Calculated properties

DFT (r2SCAN) predicts that Rb₃VO₄ (No. 62) has a volume per atom of 20.5 Å³ per atom.

r2SCAN+rVV10 predicts that GeNb₃S₆ (No. 167) has a density ρ of 4.63 g/cc, an E_hull (compound itself excluded from the hull) of -9 meV/atom, a cohesive energy of 5.42 eV per atom and a D(E_F) of 0.29 per eV per atom. In the lab, GeNb3S6 (2H-NbS2 superstructure, hexagonal) shows a density of 4.64 g/cm³ (calculated from lattice parameters, X-ray).

DFT (r2SCAN) predicts that Ti6Ru7Al (R-3) has a formation energy per atom of -0.86 eV per atom.

DFT (r2SCAN) predicts that double perovskite LiLa₂SbO₆ has a G-modulus of 58 GPa and a Young's modulus of 144 GPa.

HSEsol gives Li₁₇MnTiTa₁₇O₃₆ (No. 8) a calculated E_g of 2.42 eV.

DFT (r2SCAN) predicts that the (310) surface of Na3LaMo4O12 (Im-3) has a surface energy γ of 1.34 J m⁻².

r2SCAN+U predicts that KNiH₉C₂O₁₀ (No. 2) has a density ρ of 2.35 g/cc and an E_hull (compound itself excluded from the hull) of 0 meV/atom.

DFT (r2SCAN) gives Fe2CoSi3 (Cmmm) a formation energy per atom of -0.27 eV per atom.

r2SCAN+rVV10 predicts that the (0001) surface of InTe3 (P-3m1) has a valence band maximum below the vacuum level of 4.67 eV.

DFT (r2SCAN) gives Y₃Ni₂RhSb₃(112̄0) (No. 156) (no spin) a surface energy γ of 1.26 J m⁻².

DFT (r2SCAN) gives CaTi4Sn3O12 (P4mm) a volume per atom of 13.3 Å³ per atom.

r2SCAN+rVV10 predicts that LiCd2AlS4 (P21) has a volume per atom of 22.2 Å³ per atom.

r2SCAN+rVV10 gives LiAg₂P₃S₉ (No. 12) a formation energy per atom of -0.39 eV per atom.

r2SCAN+rVV10 gives a neutral Te-site vacancy in KSrCaYTe₄ (No. 10) (Te-rich) a formation enthalpy of 4.56 eV.

the study of a defect in HSE06 (with r2SCAN's lattice and size correction) gives O vacancy in NaLaMgTeO6 (Pc) a HSE06 donor ionization energy of 2.67 eV and a HSE06-calculated depth of the deepest anion vacancy defect level, measured from the nearer of the VBM and CBM of 2.30 eV.

DFT (r2SCAN) gives Zr₂₆Pd₂₇Sn₂₇ (No. 216) a formation energy per atom of -0.81 eV per atom.

B3LYP predicts that Sn₁₂Ge₁₁OsO₄₈ (No. 65) has a formation energy per atom of -1.58 eV per atom.

DFT (r2SCAN) gives Co₂VN₃ (No. 44) a magnetic moment of 0.00 Bohr magnetons per atom.

rev-vdW-DF2 gives ZrI₂ (No. 194) a density ρ of 6.21 g/cc.

DFT (r2SCAN) gives Fe15Pd44P (P4/m) a largest atomic magnetic moment of 3.58 μB, a magnetisation μ_0M of 0.89 T, an abs((N_↑ − N_↓)/(N_↑ + N_↓)) at E_F of 43 % and an energy change from FM to the most stable non-FM ordering of 14 meV per magnetic atom.

r2SCAN+rVV10 gives B₂AsP (No. 156) a density ρ of 4.20 g/cc, an E_hull (compound itself excluded from the hull) of 41 meV/atom and a cohesive energy of 5.06 eV per atom.

DFT (r2SCAN) gives Rb₂Ba₃Mo₃Re₂O₂₀ (No. 88) a density ρ of 4.99 g/cc, an E_hull (compound itself excluded from the hull) of 20 meV/atom and a cohesive energy of 5.67 eV per atom.

DFT (r2SCAN) gives LuScN₂ (No. 166) a density ρ of 8.35 g/cc, an E_hull (compound itself excluded from the hull) of 22 meV/atom and a cohesive energy of 6.59 eV per atom.

HSE06 with spin-orbit coupling where it matters, averaged at 300 K, over all directions gives ordered Ga₀.₇₅Al₀.₂₅N (No. 63) (carriers: holes) a direction-averaged hole mass from HSE06 of 1.03 m_e.

DFT (r2SCAN) predicts that SrHfPd₂ (No. 123) has a formation energy per atom of -0.62 eV per atom.

r2SCAN+rVV10 predicts that NaIn₃Se₃ (No. 58) has a shallow-donor binding energy in the hydrogenic effective-mass approximation of 13.6 meV, a donor Bohr radius of 29.5 Å and a static dielectric constant for point-charge screening of 17.8.

DFT (r2SCAN) gives NaPd₆Au (No. 225) a density ρ of 11.52 g/cc, an E_hull (compound itself excluded from the hull) of 50 meV/atom, a cohesive energy of 3.72 eV per atom and a D(E_F) of 0.98 per eV per atom.

DFT (r2SCAN) gives LuTa₄Re₃Os₂ (No. 166) a K_0 of 265 GPa.

DFT-PBEsol predicts that WRe₄C₃ (No. 187) has a volume per atom of 11.1 Å³ per atom.

DFT (r2SCAN) predicts that YAl₁₃N₁₄ (No. 21) has a magnetic moment of 0.00 Bohr magnetons per atom.

DFT (r2SCAN) predicts that Na₂CdGeO₄ (No. 7) has a density ρ of 4.21 g/cc, an E_hull (compound itself excluded from the hull) of 0 meV/atom and a cohesive energy of 4.08 eV per atom.

DFT (r2SCAN) predicts that Ba₂U₂O₇ (No. 227) has a formation energy per atom of -3.48 eV per atom. When Ba2U2O7 (phase not stated) is measured, the formation enthalpy is -3740 kJ/mol (298.15 K, solution calorimetry).